Simulation summary

compound, space group, theory, calculated band gap [eV]
PbHgSeTe, #156, HSE06, 0.24